r²SCAN+U run on MnK₃O₄ (I4̄2m, No. 121) finished: electrons per atom (filled shells, K 3p) = 5.9, band centre from the valence band top (filled shells, K 3p) = -13.18 eV, electrons per atom (filled shells, Mn 3d) = 4.8, band centre from the valence band top (filled shells, Mn 3d) = -4.21 eV, electrons per atom (filled shells, O 2p) = 5.0, band centre from the valence band top (filled shells, O 2p) = -2.67 eV
DFT-r2SCAN run on YAu2Zn2Ga (P-3m1) finished: electrons per atom (filled shells, Y 4d) = 2.4, band centre from the Fermi level (filled shells, Y 4d) = -2.72 eV, electrons per atom (filled shells, Au 5d) = 9.7, band centre from the Fermi level (filled shells, Au 5d) = -5.18 eV, electrons per atom (filled shells, Zn 3d) = 10, band centre from the Fermi level (filled shells, Zn 3d) = -7.76 eV
DFT-r2SCAN run on Sc₆TeSe₅ (C2/m, No. 12) finished: electrons per atom (filled shells, Se 4p) = 4.7, band centre from the Fermi level (filled shells, Se 4p) = -5.29 eV
DFT-r2SCAN run on Cu₂Pd₈Se (Immm, No. 71) finished: electrons per atom (filled shells, Pd 4d) = 9.3, band centre from the Fermi level (filled shells, Pd 4d) = -2.55 eV, electrons per atom (filled shells, Cu 3d) = 9.8, band centre from the Fermi level (filled shells, Cu 3d) = -1.85 eV, electrons per atom (filled shells, Se 4p) = 4.0, band centre from the Fermi level (filled shells, Se 4p) = -6.00 eV
DFT-r2SCAN run on CdCaTl₂F₆ (P4/mmm, No. 123) finished: electrons per atom (filled shells, Tl 6s) = 1.9, band centre from the valence band top (filled shells, Tl 6s) = -2.11 eV, electrons per atom (filled shells, Tl 6p) = 0.4, band centre from the valence band top (filled shells, Tl 6p) = -2.32 eV, electrons per atom (filled shells, Cd 4d) = 9.9, band centre from the valence band top (filled shells, Cd 4d) = -5.09 eV
DFT-r2SCAN run on IrMo₃Ta₆ (P2₁/m, No. 11) finished: electrons per atom (filled shells, Ta 5d) = 3.9, band centre from the Fermi level (filled shells, Ta 5d) = -2.30 eV, electrons per atom (filled shells, Mo 4d) = 5.3, band centre from the Fermi level (filled shells, Mo 4d) = -2.18 eV, electrons per atom (filled shells, Ir 5d) = 7.8, band centre from the Fermi level (filled shells, Ir 5d) = -3.87 eV
r²SCAN+rVV10 run on Pu₃BiK₃Se₈ (R3̄m, No. 166) finished: electrons per atom (filled shells, Pu 5f) = 5.2, band centre from the Fermi level (filled shells, Pu 5f) = -1.03 eV, electrons per atom (filled shells, Se 4p) = 4.6, band centre from the Fermi level (filled shells, Se 4p) = -2.28 eV
DFT-r2SCAN run on Dy (Im3̄m, No. 229) finished: electrons per atom (filled shells, Dy 5d) = 2.1, band centre from the Fermi level (filled shells, Dy 5d) = -1.08 eV